Co (Fm-3m), in shear on (111) along [-1-12], other stresses relaxed by GGA-PBEsol (remark: past the first instability in PBEsol) → shear component of the Cauchy stress at an imposed shear strain of 17.5% 17.4 GPa, shear component of the Cauchy stress at an imposed shear strain of 21% 19.4 GPa, shear component of the Cauchy stress at an imposed shear strain of 24.5% 19.6 GPa, shear component of the Cauchy stress at an imposed shear strain of 28% 19.3 GPa, shear component of the Cauchy stress at an imposed shear strain of 31.5% 19.1 GPa
titanium disilicide (Fddd), random substitution of titanium by tantalum, 11.9 per 100 lattice sites, or 36% of the Ti sites by LDA on PBEsol geometries → density of states at the Fermi level 0.19 states/(eV atom)